Simulation summary

formula	case	theory	remark	result
non-crystalline SiO2 carrying 4.1 fluorine atoms per nm² of surface	surface O atom (bonded to 2 Si, and to Hf of the adsorbate; 0.5 Å below the adsorbate-free surface's top heavy atom) beside intact adsorbed HfCp(NMe2)3, at a coverage of 0.69/nm²	HSE06 ΔSCF on r2SCAN+rVV10 geometries	its lab check passed, but had no case like this; one small patch, and a learned potential made the glass; the surface is metastable, as it has a lower form	O 1s binding energy (referenced to the vacuum level of the adsorbate-free surface, calibrated to one measured line) 538.07 eV; ΔE_B(O 1s) relative to the substrate line -0.74 eV
bare monoclinic ZrO2(-111)	surface O atom (bonded to H and 2 Zr; donating an H bond to S; 0.1 Å above the adsorbate-free surface's top heavy atom) beside reacted BuSH (split into C4H9S (on Zr) and H (on O)), coverage 0.75 per nm²	r2SCAN ΔSCF on r2SCAN+rVV10 geometries	its lab check passed, but had no case like this; other products may be lower	O 1s binding energy (referenced to the vacuum level of the adsorbate-free surface, calibrated to one measured line) 536.43 eV; ΔE_B(O 1s) relative to the substrate line 1.28 eV; initial-state part of BE(O 1s) − BE(substrate O 1s) 0.33 eV; final-state term of ΔE_B(O 1s) relative to the substrate peak 0.95 eV
clean m-HfO2(001)	surface O atom (bonded to 2 Hf, and to B of the adsorbate; level with the adsorbate-free surface's top heavy atom) beside intact adsorbed BF3, at a coverage of 0.95/nm²	HSE06 ΔSCF on r2SCAN+rVV10 geometries	its lab check passed, but had no case like this; the surface is metastable, as it has a lower form; partly dissociated, with a bond stretched by over 18%; at best metastable, as a reacted form is lower; a bond of the surface opens	O 1s binding energy (referenced to the vacuum level of the adsorbate-free surface, calibrated to one measured line) 537.11 eV; ΔE_B(O 1s) relative to the substrate line 1.07 eV
hydroxylated wurtzite ZnO(0001), with 5.6 bridging OH per nm²	surface O atom (bonded to Mo of the adsorbate; 0.6 Å above the adsorbate-free surface's top heavy atom) beside intact adsorbed MoF6, coverage 0.92 per nm²	HSE06 ΔSCF on r2SCAN+rVV10 geometries	its lab check passed, but had no case like this; the slab has an unscreened polarization field; partly dissociated, with a bond stretched by over 18%; the slab's own field lowers the top's lines by roughly 0.2 eV against the substrate's; a bond of the surface opens; less sure, as electrons probably drifted into a level that the hole pulls down	O 1s binding energy (referenced to the vacuum level of the adsorbate-free surface, calibrated to one measured line) 534.55 eV; ΔE_B(O 1s) relative to the substrate line 1.44 eV
OH-terminated α-Al2O3(1-102) with terminal and bridging OH densities of 4.1 and 4.1 nm⁻², respectively	surface O atom (bonded to 3 Al, and to Hf of the adsorbate; 1.3 Å below the adsorbate-free surface's top heavy atom) beside intact adsorbed HfCl4, at a coverage of 0.82/nm²	r2SCAN ΔSCF on r2SCAN+rVV10 geometries	its lab check passed, but had no case like this; a bond of the surface opens	O 1s binding energy (referenced to the vacuum level of the adsorbate-free surface, calibrated to one measured line) 535.26 eV; ΔE_B(O 1s) relative to the substrate line -0.56 eV; initial-state part of BE(O 1s) − BE(substrate O 1s) -0.25 eV; final-state term of ΔE_B(O 1s) relative to the substrate peak -0.31 eV